One HCl molecule in amorphous organosilica (SiCOH) with a quarter of its siloxane linkages replaced by Si-CH2-Si (represented by Si32C16O48H32) (at one cell's bottleneck, in a ring of 9 Si, 3 C and 6 O atoms, centred 2.11 Å from the nearest atom of the undisturbed glass, closest contact H to O 1.87 Å) was studied in r2SCAN+rVV10 (remark: the glass is a bond-switching model; the top is approximate, as no saddle converged), where its jump length across the barrier equals 6.0 angstrom, its largest net host-atom displacement for the hop across the barrier equals 1.6 angstrom, its ΔE‡ for that one hop from the shallower to the deeper site (coarser settings) equals 0.60 eV and its single-hop migration barrier from the deeper site (coarser settings) equals 0.89 eV.
One Cl2 molecule in borophosphosilicate glass with three B and two P to 14 Si (modelled as Si28B6P4O75) (at one cell's bottleneck, in a ring of 11 Si, 2 B, 1 P and 14 O atoms, centred 1.82 Å from the nearest atom of the undisturbed glass, closest contact Cl to O 2.68 Å) was studied in r2SCAN+rVV10 (remark: the glass is a bond-switching model), where its jump length across the barrier equals 3.9 angstrom, its largest net host-atom displacement for the hop across the barrier equals 0.8 angstrom, its ΔE‡ for that one hop from the shallower to the deeper site (coarser settings) equals 0.69 eV and its single-hop migration barrier from the deeper site (coarser settings) equals 0.74 eV.
Within r2SCAN+rVV10, one triplet O2 molecule in hydrogen-free a-SiOC containing 9 at.% carbon (Si42C10O64 cell) (at one cell's bottleneck, in a ring of 7 Si and 7 O atoms, centred 2.36 Å from the nearest atom of the undisturbed glass, closest contact O to O 2.48 Å) (remark: the glass is a bond-switching model; the search can miss sites where the gas takes an electron or reacts) is found to have a jump length across the barrier of 7.2 angstrom, a largest net host-atom displacement for the hop across the barrier of 0.1 angstrom, a ΔE‡ for that one hop from the shallower to the deeper site (coarser settings) of 0.61 eV and a single-hop migration barrier from the deeper site (coarser settings) of 0.74 eV.
One H2 molecule in organosilicate glass (SiCOH) with CH3/Si = 2/3 (Si27C18O45H54 model) (at one cell's bottleneck, in a ring of 13 Si and 13 O atoms, centred 1.39 Å from the nearest atom of the undisturbed glass, closest contact H to H 2.20 Å) was studied in r2SCAN+rVV10 (remark: the glass is a bond-switching model), where its jump length across the barrier equals 5.2 angstrom, its largest net host-atom displacement for the hop across the barrier equals 1.1 angstrom, its ΔE‡ for that one hop from the shallower to the deeper site (coarser settings) equals 0.16 eV and its single-hop migration barrier from the deeper site (coarser settings) equals 0.30 eV.
One H2O molecule in amorphous Si44N62H26 (a model of SiN:H at 20 at.% H concentration) (at one cell's bottleneck, in a ring of 9 Si and 9 N atoms, centred 1.4 Å from the nearest atom of the undisturbed glass, closest contact H to N 1.49 Å) was studied in r2SCAN+rVV10 (remark: the glass is a bond-switching model; for the intact gas, which may also react with the glass), where its jump length across the barrier equals 3.5 angstrom, its largest net host-atom displacement for the hop across the barrier equals 0.9 angstrom, its ΔE‡ for that one hop from the shallower to the deeper site (coarser settings) equals 0.74 eV and its single-hop migration barrier from the deeper site (coarser settings) equals 1.23 eV.
Within r2SCAN+rVV10, one H2 molecule in amorphous SiO2 (OH/Si = 1/6, modeled as Si36O75H6) (at one cell's bottleneck, in a ring of 9 Si and 9 O atoms, centred 1.75 Å from the nearest atom of the undisturbed glass, closest contact H to H 2.06 Å) (remark: the glass is a bond-switching model) is found to have a jump length across the barrier of 5.0 angstrom, a largest net host-atom displacement for the hop across the barrier of 0.1 angstrom, a ΔE‡ for that one hop from the shallower to the deeper site (coarser settings) of 0.27 eV and a single-hop migration barrier from the deeper site (coarser settings) of 0.42 eV.
One Xe atom in amorphous-phase Si4O5N2 (at one cell's bottleneck, in a ring of 6 Si, 3 N and 3 O atoms, centred 1.94 Å from the nearest atom of the undisturbed glass, closest contact Xe to Si 2.79 Å) was studied in r2SCAN+rVV10 (remark: a learned potential made the glass), where its jump length across the barrier equals 6.0 angstrom, its largest net host-atom displacement for the hop across the barrier equals 0.7 angstrom, its ΔE‡ for that one hop from the shallower to the deeper site (coarser settings) equals 1.57 eV and its single-hop migration barrier from the deeper site (coarser settings) equals 2.97 eV.
One triplet O2 molecule in densified vitreous SiO2 (at one cell's bottleneck, in a ring of 10 Si and 10 O atoms, centred 1.96 Å from the nearest atom of the undisturbed glass, closest contact O to O 2.38 Å) was studied in r2SCAN+rVV10 (remark: the glass is a bond-switching model; the search can miss sites where the gas takes an electron or reacts), where its jump length across the barrier equals 6.1 angstrom, its largest net host-atom displacement for the hop across the barrier equals 0.3 angstrom, its ΔE‡ for that one hop from the shallower to the deeper site (coarser settings) equals 0.90 eV and its single-hop migration barrier from the deeper site (coarser settings) equals 1.27 eV.
One H2 molecule in amorphous-phase Al3O3N (at one cell's bottleneck, in a ring of 4 Al and 4 O atoms, centred 1.89 Å from the nearest atom of the undisturbed glass, closest contact H to O 1.96 Å) was studied in r2SCAN+rVV10 (remark: a learned potential made the glass; bonds of the glass change; for the intact gas, which may also react with the glass), where its jump length across the barrier equals 1.5 angstrom, its largest net host-atom displacement for the hop across the barrier equals 1.1 angstrom, its ΔE‡ for that one hop from the shallower to the deeper site (coarser settings) equals 0.17 eV and its single-hop migration barrier from the deeper site (coarser settings) equals 0.70 eV.
One triplet O2 molecule in fluorosilicate glass (SiOF) with 7% F (modelled as Si36F8O68) (at one cell's bottleneck, centred 2.51 Å from the nearest atom of the undisturbed glass, closest contact O to F 2.64 Å) was studied in r2SCAN+rVV10 (remark: the glass is a bond-switching model; the search can miss sites where the gas takes an electron or reacts), where its jump length across the barrier equals 3.3 angstrom, its largest net host-atom displacement for the hop across the barrier equals 0.4 angstrom, its ΔE‡ for that one hop from the shallower to the deeper site (coarser settings) equals 0.04 eV and its single-hop migration barrier from the deeper site (coarser settings) equals 0.15 eV.
One H2 molecule in methylated silica glass (SiCOH) with three Si atoms per methyl group (simulation cell Si30C10O55H30) (at one cell's bottleneck, in a ring of 11 Si and 11 O atoms, centred 1.76 Å from the nearest atom of the undisturbed glass, closest contact H to H 2.01 Å) was studied in r2SCAN+rVV10 (remark: the glass is a bond-switching model), where its jump length across the barrier equals 5.0 angstrom, its largest net host-atom displacement for the hop across the barrier equals 0.2 angstrom, its ΔE‡ for that one hop from the shallower to the deeper site (coarser settings) equals 0.38 eV and its single-hop migration barrier from the deeper site (coarser settings) equals 0.40 eV.
Within r2SCAN+rVV10, one H2 molecule in amorphous-phase ZrO2 (at one cell's bottleneck, in a ring of 4 Zr and 4 O atoms, centred 0.8 Å from the nearest atom of the undisturbed glass, closest contact H to O 1.92 Å) (remark: a learned potential made the glass; bonds of the glass change; for the intact gas, which may also react with the glass) is found to have a jump length across the barrier of 5.0 angstrom, a largest net host-atom displacement for the hop across the barrier of 3.2 angstrom, a ΔE‡ for that one hop from the shallower to the deeper site (coarser settings) of 0.84 eV and a single-hop migration barrier from the deeper site (coarser settings) of 1.98 eV.
Within r2SCAN+rVV10, one Kr atom in amorphous Al2O3 (at one cell's bottleneck, in a ring of 5 Al and 5 O atoms, centred 1.56 Å from the nearest atom of the undisturbed glass, closest contact Kr to O 2.46 Å) (remark: a learned potential made the glass; bonds of the glass change; one of the path's saddles is unconfirmed, so the barrier may be too low; a lower path may be missing; the top is approximate, as no saddle converged) is found to have a jump length across the barrier of 4.8 angstrom, a largest net host-atom displacement for the hop across the barrier of 1.2 angstrom, a ΔE‡ for that one hop from the shallower to the deeper site (coarser settings) of 1.28 eV and a single-hop migration barrier from the deeper site (coarser settings) of 4.90 eV.
One CO2 molecule in Si32P4O74 supercell representing PSG with Si/P = 8 (at one cell's bottleneck, in a ring of 7 Si, 1 P and 8 O atoms, centred 2.04 Å from the nearest atom of the undisturbed glass, closest contact C to O 2.48 Å) was studied in r2SCAN+rVV10 (remark: the glass is a bond-switching model), where its jump length across the barrier equals 3.6 angstrom, its largest net host-atom displacement for the hop across the barrier equals 0.6 angstrom, its ΔE‡ for that one hop from the shallower to the deeper site (coarser settings) equals 0.19 eV and its single-hop migration barrier from the deeper site (coarser settings) equals 1.41 eV.
One Ne atom in amorphous-phase HfSiO4 (at one cell's bottleneck, in a ring of 2 Hf, 4 Si and 6 O atoms, centred 1.85 Å from the nearest atom of the undisturbed glass, closest contact Ne to O 2.29 Å) was studied in r2SCAN+rVV10 (remark: a learned potential made the glass), where its jump length across the barrier equals 5.6 angstrom, its largest net host-atom displacement for the hop across the barrier equals 0.1 angstrom, its ΔE‡ for that one hop from the shallower to the deeper site (coarser settings) equals 0.66 eV and its single-hop migration barrier from the deeper site (coarser settings) equals 0.93 eV.
Within r2SCAN+rVV10, one triplet O2 molecule in amorphous-phase Al2SiO5 (at one cell's bottleneck, in a ring of 4 Al, 2 Si and 6 O atoms, centred 1.46 Å from the nearest atom of the undisturbed glass, closest contact O to O 2.38 Å) (remark: a learned potential made the glass; the search can miss sites where the gas takes an electron or reacts) is found to have a jump length across the barrier of 3.7 angstrom, a largest net host-atom displacement for the hop across the barrier of 0.6 angstrom, a ΔE‡ for that one hop from the shallower to the deeper site (coarser settings) of 0.54 eV and a single-hop migration barrier from the deeper site (coarser settings) of 2.17 eV.
One CO2 molecule in amorphous hydrogenated carbon (a-C:H) containing 36 at.% hydrogen (C96H54 model) (at one cell's bottleneck, centred 1.79 Å from the nearest atom of the undisturbed glass, closest contact O to H 1.90 Å) was studied in r2SCAN+rVV10 (remark: the glass is a bond-switching model; for the intact gas, which may also react with the glass), where its jump length across the barrier equals 2.2 angstrom, its largest net host-atom displacement for the hop across the barrier equals 0.6 angstrom, its ΔE‡ for that one hop from the shallower to the deeper site (coarser settings) equals 0.33 eV and its single-hop migration barrier from the deeper site (coarser settings) equals 0.63 eV.
One He atom in amorphous GeS2 (at one cell's bottleneck, centred 2.71 Å from the nearest atom of the undisturbed glass, closest contact He to S 2.75 Å) was studied in r2SCAN+rVV10 (remark: a learned potential made the glass), where its jump length across the barrier equals 3.5 angstrom, its largest net host-atom displacement for the hop across the barrier equals 0.2 angstrom, its ΔE‡ for that one hop from the shallower to the deeper site (coarser settings) equals 0.06 eV and its single-hop migration barrier from the deeper site (coarser settings) equals 0.07 eV.
Within r2SCAN+rVV10, one Ne atom in amorphous-phase HfO2 (at one cell's bottleneck, centred 1.56 Å from the nearest atom of the undisturbed glass, closest contact Ne to O 2.21 Å) (remark: a learned potential made the glass; bonds of the glass change; the gas only turns or shifts at the saddle) is found to have a jump length across the barrier of 0.1 angstrom, a largest net host-atom displacement for the hop across the barrier of 0.9 angstrom, a ΔE‡ for that one hop from the shallower to the deeper site (coarser settings) of 0.00 eV and a single-hop migration barrier from the deeper site (coarser settings) of 0.43 eV.
One He atom in amorphous-phase Si3N4 (at one cell's bottleneck, in a ring of 4 Si and 4 N atoms, centred 1.39 Å from the nearest atom of the undisturbed glass, closest contact He to N 2.04 Å) was studied in r2SCAN+rVV10 (remark: a learned potential made the glass), where its jump length across the barrier equals 3.9 angstrom, its largest net host-atom displacement for the hop across the barrier equals 0.2 angstrom, its ΔE‡ for that one hop from the shallower to the deeper site (coarser settings) equals 0.35 eV and its single-hop migration barrier from the deeper site (coarser settings) equals 2.11 eV.
One CO molecule in hydrogenated a-Si containing 10 atomic percent hydrogen (represented by H12Si108) (at one cell's bottleneck, in a ring of 11 Si atoms, centred 1.27 Å from the nearest atom of the undisturbed glass, closest contact C to H 2.22 Å) was studied in r2SCAN+rVV10 (remark: a learned potential made the glass; for the intact gas, which may also react with the glass; the gas is partly an ion, which semilocal DFT favours), where its jump length across the barrier equals 1.9 angstrom, its largest net host-atom displacement for the hop across the barrier equals 0.6 angstrom, its ΔE‡ for that one hop from the shallower to the deeper site (coarser settings) equals 0.09 eV and its single-hop migration barrier from the deeper site (coarser settings) equals 0.65 eV.
One NH3 molecule in hydrogenated a-SiCN containing 39 atom % H (Si36N22C28H54 supercell) (at one cell's bottleneck, centred 1.88 Å from the nearest atom of the undisturbed glass, closest contact H to H 1.65 Å) was studied in r2SCAN+rVV10 (remark: the glass is a bond-switching model; a lower path may be missing), where its jump length across the barrier equals 2.4 angstrom, its largest net host-atom displacement for the hop across the barrier equals 1.1 angstrom, its ΔE‡ for that one hop from the shallower to the deeper site (coarser settings) equals 0.10 eV and its single-hop migration barrier from the deeper site (coarser settings) equals 0.22 eV.
One Kr atom in hydrogenated a-SiCN containing 21 atom % H (Si46N32C26H28 supercell) (at one cell's bottleneck, in a ring of 11 Si, 5 C and 6 N atoms, centred 1.73 Å from the nearest atom of the undisturbed glass, closest contact Kr to H 2.34 Å) was studied in r2SCAN+rVV10 (remark: the glass is a bond-switching model), where its jump length across the barrier equals 4.8 angstrom, its largest net host-atom displacement for the hop across the barrier equals 0.4 angstrom, its ΔE‡ for that one hop from the shallower to the deeper site (coarser settings) equals 0.90 eV and its single-hop migration barrier from the deeper site (coarser settings) equals 1.05 eV.
Within r2SCAN+rVV10, one H2O molecule in amorphous SiOₓ with x = 1.75 (modelled as Si40O70) (at one cell's bottleneck, in a ring of 7 Si and 6 O atoms, centred 2.37 Å from the nearest atom of the undisturbed glass, closest contact H to O 1.94 Å) (remark: the glass is a bond-switching model) is found to have a jump length across the barrier of 3.1 angstrom, a largest net host-atom displacement for the hop across the barrier of 0.3 angstrom, a ΔE‡ for that one hop from the shallower to the deeper site (coarser settings) of 0.18 eV and a single-hop migration barrier from the deeper site (coarser settings) of 0.43 eV.